First-principles data

r2SCAN gives Y4C2Bi in Cmcm a states at Fermi level with spin-orbit coupling of 0.20 per eV per atom.

r2SCAN+rVV10 gives Sb2Po2Se in R-3m a states at Fermi level with spin-orbit coupling of 0.006 per eV per atom.

r2SCAN predicts that Na2Ti2Sb2O in I4/mmm has a states at Fermi level with spin-orbit coupling of 0.05 per eV per atom.

r2SCAN gives Ba8Sn2Sb in C2/m a states at Fermi level with spin-orbit coupling of 0.30 per eV per atom.

r2SCAN+rVV10 predicts that Ba6Pd2I3Cl in C2/m has a states at Fermi level with spin-orbit coupling of 0.47 per eV per atom.

r2SCAN+rVV10 predicts that Ba4Te3 in R-3m has a states at Fermi level with spin-orbit coupling of 0.26 per eV per atom.

r2SCAN gives Lu2Ir2O7 in Fd-3m a states at Fermi level with spin-orbit coupling of 0.29 per eV per atom.

r2SCAN+rVV10 predicts that Ba4AuSbI2 in P2/m has a states at Fermi level with spin-orbit coupling of 0.26 per eV per atom.

r2SCAN predicts that TiCoPtZn in F-43m has a states at Fermi level with spin-orbit coupling of 0.31 per eV per atom.

r2SCAN+rVV10 predicts that Y4CTe2 in C2/m has a states at Fermi level with spin-orbit coupling of 0.29 per eV per atom.

r2SCAN gives Ba6PtS in R-3 a states at Fermi level with spin-orbit coupling of 0.40 per eV per atom.

r2SCAN gives Ba2PdIr3O12 in R-3m a states at Fermi level with spin-orbit coupling of 0.27 per eV per atom.